Simulation summary

transition-state theory on r2SCAN+rVV10 run on a-HfO₂ with an OH site density of 6.7 sites/nm², reaction O-H* + AlMe3 → O-AlMe2* + CH4 (AlMe3 = trimethylaluminium), 1.19 nm² surface unit cell, gas-phase pressure of 10 Pa (remark: not checked against measurements; one patch of a glass that a learned potential made) finished: E_a,des of the gaseous product at 250 °C (Arrhenius) = 0.11 eV, log10(ν_des / s⁻¹) of the gaseous product at 250 °C = 12.7, log10(k_des/s⁻¹) of the gaseous product at 250 °C = 11.7
transition-state theory on optB88-vdW//r2SCAN+rVV10 run on bare TiN(100), reaction [C2H3O2]* + Mo(C6H6)2 → [C2H3O2]Mo(C6H6)* + C6H6 at a full inhibitor layer of acetic acid (bound by AcOH → C2H3O2* + ½ H2; 5.6 per nm²), 1.78 nm² cell, gas at 10 Pa (remark: not checked against measurements; with estimated vibrations) finished: E_a,des of the gaseous product at 250 °C (Arrhenius) = 0.61 eV, log10(k_des/s⁻¹) of the gaseous product at 250 °C = 10.0
transition-state theory on ωB97M-V//r2SCAN+rVV10 run on a-SiO₂ with an OH site density of 4.1 sites/nm², reaction OH* + toluidine → C7H8N* + H2O (toluidine = p-toluidine), 1.45 nm² surface unit cell, gas-phase pressure of 10 Pa (remark: not checked against measurements; one patch of a glass that a learned potential made; the slab has a lower form) finished: E_a,des of the gaseous product at 250 °C (Arrhenius) = 0.39 eV, log10(k_des/s⁻¹) of the gaseous product at 250 °C = 11.9
transition-state theory on HSE06-D3(BJ)//r2SCAN+rVV10 run on a-Ta₂O₅ with an OH site density of 4.7 sites/nm², reaction C4H12NOSi* + H2 → C4H13NOSi + H* at a full inhibitor layer of bis(dimethylamino)dimethylsilane (bound by SiMe2(NMe2)2 + H* → SiC4H12N* + C2H7N; 3.1 per nm²), 1.27 nm² surface unit cell, gas-phase pressure of 10 Pa (remark: r2SCAN+rVV10 missed its lab check on layers' densities and losses; one patch of a glass that a learned potential made; the slab has a lower form; with estimated vibrations) finished: E_a,des of the gaseous product at 250 °C (Arrhenius) = 0.93 eV, log10(k_des/s⁻¹) of the gaseous product at 250 °C = 10.6
transition-state theory on r2SCAN+rVV10 run on pristine Mo(110), reaction [O]* + Ru(tmm)(CO)3 → [O]Ru(tmm)(CO)2* + CO (Ru(tmm)(CO)3 = tricarbonyl(trimethylenemethane)ruthenium) at a full inhibitor layer of acetic acid (bound by AcOH → C2H3O* + O* + ½ H2; 3.9 per nm²), less one molecule per cell,, 1.54 nm² surface unit cell, gas-phase pressure of 10 Pa (remark: not checked against measurements; with estimated vibrations) finished: E_a,des of the gaseous product at 250 °C (Arrhenius) = 1.98 eV, log10(ν_des / s⁻¹) of the gaseous product at 250 °C = 16.4, log10(k_des/s⁻¹) of the gaseous product at 250 °C = -2.7
transition-state theory on optB88-vdW//r2SCAN+rVV10 run on amorphous Si3N4 with 4.3 NH2 and 4.3 NH per nm², reaction N-H* + HfCl4 → N-HfCl3* + HCl, 1.16 nm² cell, gas at 10 Pa (remark: not checked against measurements; its edge-sharing tetrahedra may be unusually reactive; one patch of a glass that a learned potential made; the slab has a lower form) finished: E_a,des of the gaseous product at 250 °C (Arrhenius) = 0.42 eV, log10(k_des/s⁻¹) of the gaseous product at 250 °C = 11.7
transition-state theory on HSE06-D3(BJ)//r2SCAN+rVV10 run on AlN(0001), with NH2 on three in four of the top Al atoms and NH3 on the rest, reaction N-H* + MoF6 → N-MoF5* + HF, 1.00 nm² cell, gas at 10 Pa (remark: not checked against measurements; other bonds change too; the polar slab has an unscreened field) finished: E_a,des of the gaseous product at 250 °C (Arrhenius) = 0.49 eV, log10(k_des/s⁻¹) of the gaseous product at 250 °C = 10.3
transition-state theory on optB88-vdW//r2SCAN+rVV10 run on a-TiO₂ with an OH site density of 4.1 sites/nm², reaction Ru(dmbd)(CO)3 → Ru(dmbd)(CO)2* + CO (Ru(dmbd)(CO)3 = tricarbonyl(2,3-dimethylbutadiene)ruthenium), 1.46 nm² surface unit cell, gas-phase pressure of 10 Pa (remark: not checked against measurements; one patch of a glass that a learned potential made; with estimated vibrations) finished: E_a,des of the gaseous product at 250 °C (Arrhenius) = 0.29 eV, log10(k_des/s⁻¹) of the gaseous product at 250 °C = 10.6
transition-state theory on HSE06-D3(BJ)//r2SCAN+rVV10 run on Si(100)-(2×1) with H-Si-Si-H surface dimers (one H per dimer atom), reaction Ru(tmm)(CO)3 → Ru(tmm)(CO)2* + CO (Ru(tmm)(CO)3 = tricarbonyl(trimethylenemethane)ruthenium), 1.18 nm² surface unit cell, gas-phase pressure of 10 Pa (remark: not checked against measurements; with estimated vibrations) finished: E_a,des of the gaseous product at 250 °C (Arrhenius) = 0.16 eV, log10(k_des/s⁻¹) of the gaseous product at 250 °C = 11.1
transition-state theory on optB88-vdW//r2SCAN+rVV10 run on a-Al₂O₃ with an OH site density of 7.2 sites/nm², reaction OH* + aniline → NHPh* + H2O, 1.11 nm² surface unit cell, gas-phase pressure of 10 Pa (remark: not checked against measurements; one patch of a glass that a learned potential made; the slab has a lower form) finished: E_a,des of the gaseous product at 250 °C (Arrhenius) = 0.50 eV, log10(k_des/s⁻¹) of the gaseous product at 250 °C = 10.9
transition-state theory on HSE06-D3(BJ)//r2SCAN+rVV10 run on Cu₂O(100) surface bearing 5.6 bridging OH groups per nm², representing the native oxide of copper, reaction O-H* + AlMe3 → O-AlMe2* + CH4 (AlMe3 = trimethylaluminium), 1.43 nm² surface unit cell, gas-phase pressure of 10 Pa (remark: not checked against measurements) finished: E_a,des of the gaseous product at 250 °C (Arrhenius) = 0.21 eV, log10(k_des/s⁻¹) of the gaseous product at 250 °C = 11.0